Simulation summary

When Ag2Au (#71) is calculated with r2SCAN meta-GGA, the L* (CIELAB colour) is 96, the CIELAB red-green coordinate a* is -8, the colour coordinate b* is 24 and the C* is 25. We ran r2SCAN meta-GGA on CaPd3S4 (#223) and found that its L* (CIELAB colour) is 71, its CIELAB red-green coordinate a* is 4, its colour coordinate b* is 1 and its C* is 4. We ran r2SCAN meta-GGA on PdPt3Zn7 (Cmcm) and found that its L* (CIELAB colour) is 81, its CIELAB red-green coordinate a* is -1, its colour coordinate b* is 9 and its C* is 9. When Sn3Sr (#99) is calculated with r2SCAN meta-GGA, the L* (CIELAB colour) is 84, the CIELAB red-green coordinate a* is -1, the colour coordinate b* is -3 and the C* is 3. When CuRu2Sc4Zn (#166) is calculated with r2SCAN meta-GGA, the L* (CIELAB colour) is 75, the CIELAB red-green coordinate a* is -5, the colour coordinate b* is 3 and the C* is 5. We ran r2SCAN meta-GGA on AuMgSb (#216) and found that its L* (CIELAB colour) is 72, its CIELAB red-green coordinate a* is -1, its colour coordinate b* is -3 and its C* is 3. We ran r2SCAN meta-GGA on Ge4Ir3La2Sc (#115) and found that its L* (CIELAB colour) is 72, its CIELAB red-green coordinate a* is 1, its colour coordinate b* is 1 and its C* is 2. We ran r2SCAN meta-GGA on Ag5La2Mg12 (#166) and found that its L* (CIELAB colour) is 84, its CIELAB red-green coordinate a* is 4, its colour coordinate b* is 10 and its C* is 10. When Ba2In4NiPd (#38) is calculated with r2SCAN meta-GGA, the L* (CIELAB colour) is 74, the CIELAB red-green coordinate a* is 0.00, the colour coordinate b* is 0.00 and the C* is 0.00. When NbVW (#67) is calculated with r2SCAN meta-GGA, the L* (CIELAB colour) is 82, the CIELAB red-green coordinate a* is 1, the colour coordinate b* is 4 and the C* is 4. We ran r2SCAN meta-GGA on AgInMg2 (#139) and found that its L* (CIELAB colour) is 92, its CIELAB red-green coordinate a* is -1, its colour coordinate b* is -1 and its C* is 1. When Co4Fe3Pt (#123) is calculated with r2SCAN meta-GGA, the L* (CIELAB colour) is 80, the CIELAB red-green coordinate a* is 1, the colour coordinate b* is 3 and the C* is 3. When GaPdPtSc (#216) is calculated with r2SCAN meta-GGA, the L* (CIELAB colour) is 73, the CIELAB red-green coordinate a* is 14, the colour coordinate b* is 14 and the C* is 20. We ran r2SCAN meta-GGA on ordered Ba0.5Sr0.5PdGa (#164) and found that its L* (CIELAB colour) is 83, its CIELAB red-green coordinate a* is -5, its colour coordinate b* is 11 and its C* is 12. When Nb2IrSi2 (P4/mbm) is calculated with r2SCAN meta-GGA, the L* (CIELAB colour) is 76, the CIELAB red-green coordinate a* is 1, the colour coordinate b* is 0.00 and the C* is 1. When MoMn4Ru (F-43m) is calculated with r2SCAN meta-GGA, the L* (CIELAB colour) is 81, the CIELAB red-green coordinate a* is 1, the colour coordinate b* is -2 and the C* is 2. We ran r2SCAN meta-GGA on AgNi2Ti2 (#127) and found that its L* (CIELAB colour) is 78, its CIELAB red-green coordinate a* is 2, its colour coordinate b* is -1 and its C* is 2. When AgZn3 (#44) is calculated with r2SCAN meta-GGA, the L* (CIELAB colour) is 86, the CIELAB red-green coordinate a* is -1, the colour coordinate b* is -6 and the C* is 6. When Y3RhTe (P21/m) is calculated with r2SCAN+rVV10, the L* (CIELAB colour) is 67, the CIELAB red-green coordinate a* is 3, the colour coordinate b* is -1 and the C* is 4. When TaRhAu2 (Pmma) is calculated with r2SCAN meta-GGA, the L* (CIELAB colour) is 77, the CIELAB red-green coordinate a* is 0.00, the colour coordinate b* is -2 and the C* is 2. When LaYPtCu (Amm2) is calculated with r2SCAN meta-GGA, the L* (CIELAB colour) is 73, the CIELAB red-green coordinate a* is 4, the colour coordinate b* is 3 and the C* is 5. We ran r2SCAN meta-GGA on Ir2CuZn8 (Immm) and found that its L* (CIELAB colour) is 81, its CIELAB red-green coordinate a* is 1, its colour coordinate b* is 2 and its C* is 3. When AlNi4Sc (#216) is calculated with r2SCAN meta-GGA, the L* (CIELAB colour) is 77, the CIELAB red-green coordinate a* is 3, the colour coordinate b* is 3 and the C* is 4. We ran r2SCAN meta-GGA on AlFeV6 (#200) and found that its L* (CIELAB colour) is 84, its CIELAB red-green coordinate a* is 1, its colour coordinate b* is 4 and its C* is 4.